[DFT (PBEsol)] HgGeSb2 (space group I-42d): density of states within about 0.4 eV of the Fermi energy = 0.129 states/eV per atom
[r²SCAN+rVV10] ZrI2Cl (space group Ama2, #40) (remark: doubtful: the cell's symmetry or starting geometry may have kept it from a lower structure): density of states within about 0.4 eV of the Fermi energy = 0.507 states/eV per atom
[TPSS] Th2CuAgAsPO2 (space group Pmm2, #25), 1 + 1 superlattice: density of states within about 0.4 eV of the Fermi energy = 0.045 states/eV per atom
[DFT (PBEsol)] SrCaVO3 (space group P2/m, #10), 1 + 1 superlattice (remark: not the ground state): density of states within about 0.4 eV of the Fermi energy = 0.369 states/eV per atom, spin polarisation of the electronic states near the Fermi level = 73.91 %, largest local magnetic moment (spin contribution) = 2.269 Bohr magnetons
[mBEEF] RaN2 (space group C2/c, #15): density of states within about 0.4 eV of the Fermi energy = 0.601 states/eV per atom
[DFT-LDA] chromium tetraboride (space group Pnnm, #58): density of states within about 0.4 eV of the Fermi energy = 0.126 states/eV per atom
[MS2] PdPt2NiSiGe (space group P3m1, #156), 1 + 1 superlattice: density of states within about 0.4 eV of the Fermi energy = 0.321 states/eV per atom
[N12] Hf2Zr2C2SeS (space group P-6m2, #187), 1 + 1 superlattice: density of states within about 0.4 eV of the Fermi energy = 0.208 states/eV per atom
[r2SCAN meta-GGA] Sc4Te2SeS (space group R3m, #160), 2 + 2 superlattice: density of states within about 0.4 eV of the Fermi energy = 0.408 states/eV per atom
[r2SCAN meta-GGA] WPt2Co (space group Ama2, #40): density of states within about 0.4 eV of the Fermi energy = 0.652 states/eV per atom, spin polarisation of the electronic states near the Fermi level = 5.78 %, largest local magnetic moment (spin contribution) = 1.645 Bohr magnetons
[r²SCAN+D3(BJ)] HfTiTe4 (space group C2/m): density of states within about 0.4 eV of the Fermi energy = 0.378 states/eV per atom
[TASK] ZrTiSi4 (space group C2/m, #12), 2 + 2 superlattice: density of states within about 0.4 eV of the Fermi energy = 0.242 states/eV per atom